Calculations on La on Hf's site next to interstitial Li in monoclinic HfO2 [P21/c] (in its lowest form at each charge) with DD-r2SCAN (remark: not checked against measurements) yield a relaxation volume ΔV_rel of the 0 charge state of 18.8 Å^3, a dE_f/dε for biaxial strain in the (001) plane, tension positive, q = 0 of -294 meV/% and a slope of defect formation energy vs. axial tensile strain, uniaxial stress in the [100] direction, q = 0 of -130 meV/%.
With HSE06, we obtain for a C–C defect pair (C_N–C_N) in aluminium nitride (AlN) (lowest formation energy configuration for each q) (remark: not checked against measurements) an Ω_rel for q = -1 with EF at the valence-band maximum of 7.8 Å^3, a relaxation volume of the defect with charge -1, electron chemical potential at the CBM of 0.8 Å^3, a rate of change of the formation energy with equibiaxial tensile strain in (001), charge -1, Fermi level at the top of the valence band of -316 meV/%, a minimum ∂E_form/∂ε over orientations, uniaxial tension along [100] with lateral relaxation, charge state -1, Fermi level at Ev of -119 meV/% and a formation energy change per unit tensile strain under [100] uniaxial stress, highest value over orientations, q = -1, EF at the valence band maximum of -109 meV/%.
With HSE06, we obtain for a Ge–Mn defect pair (Ge_Ga–Mn_Ga) in gallium(III) nitride (GaN) (lowest formation energy configuration for each q) (remark: the pair may not be bound; not checked against measurements) an Ω_rel for q = +2 with EF at the valence-band maximum of -0.3 Å^3, a relaxation volume of the defect with charge +2, electron chemical potential at the CBM of 11.9 Å^3, a rate of change of the formation energy with equibiaxial tensile strain in (001), charge +2, Fermi level at the top of the valence band of -81 meV/%, a minimum ∂E_form/∂ε over orientations, uniaxial tension along [100] with lateral relaxation, charge state +2, Fermi level at Ev of -64 meV/% and a formation energy change per unit tensile strain under [100] uniaxial stress, highest value over orientations, q = +2, EF at the valence band maximum of 6 meV/%.
Calculations on Fe on Zn's site in zinc-blende ZnSe [F-43m] (in its lowest form at each charge) with r2SCAN (remark: not checked against measurements) yield an Ω_rel for q = +1 with EF at the valence-band maximum of 3.4 Å^3, a relaxation volume of the defect with charge +1, electron chemical potential at the CBM of 13.9 Å^3, a rate of change of the formation energy with equibiaxial tensile strain in (001), charge +1, Fermi level at the top of the valence band of -11 meV/% and a slope of defect formation energy vs. tensile strain, uniaxial stress along [110], charge +1, Fermi level at the valence band edge of -6 meV/%.
With r2SCAN, we obtain for interstitial P in TiSi2 [Cmcm] (another low site, P takes a site of Si and pushes that atom out, P next to 3 Si and 4 Ti, host Si displaced off the lattice sites, 0.38 Å from the nearest ideal Si site) (remark: rough, from a coarse k-mesh) an Ω_rel of 20.0 Å^3.
With r2SCAN, we obtain for a C–K defect pair (C_O–Kᵢ) in quartz (silicon dioxide) [P3₂21, trigonal] (lowest formation energy configuration for each q) (remark: not checked against measurements) an Ω_rel for q = -1 with EF at the valence-band maximum of 31.6 Å^3, a relaxation volume of the defect with charge -1, electron chemical potential at the CBM of 16.7 Å^3, a rate of change of the formation energy with equibiaxial tensile strain in (001), charge -1, Fermi level at the top of the valence band of -143 meV/%, a minimum ∂E_form/∂ε over orientations, uniaxial tension along [100] with lateral relaxation, charge state -1, Fermi level at Ev of -82 meV/% and a formation energy change per unit tensile strain under [100] uniaxial stress, highest value over orientations, q = -1, EF at the valence band maximum of -22 meV/%.
Calculations on an Al–N defect pair (Al_C–N_C) in carbon (C) [Fd3̄m, cubic] (lowest formation energy configuration for each q) with HSE06 yield a relaxation volume ΔV_rel of the 0 charge state of 9.2 Å^3, a dE_f/dε for biaxial strain in the (001) plane, tension positive, q = 0 of -476 meV/%, a strain sensitivity of the defect formation energy under [110] uniaxial tensile stress, signed minimum over orientations (q = 0) of -246 meV/% and a maximum ∂E_form/∂ε over orientations, uniaxial tension along [110] with lateral relaxation, charge state 0 of -226 meV/%.
With DD-r2SCAN, we obtain for Mo incorporated on the Zr sublattice (Mo_Zr) in monoclinic zirconium oxide (lowest formation energy configuration for each q) (remark: not checked against measurements) an Ω_rel for q = +2 with EF at the valence-band maximum of -6.5 Å^3, a relaxation volume of the defect with charge +2, electron chemical potential at the CBM of -5.9 Å^3, a rate of change of the formation energy with equibiaxial tensile strain in (001), charge +2, Fermi level at the top of the valence band of 173 meV/% and a slope of defect formation energy vs. tensile strain, uniaxial stress along [100], charge +2, Fermi level at the valence band edge of 115 meV/%.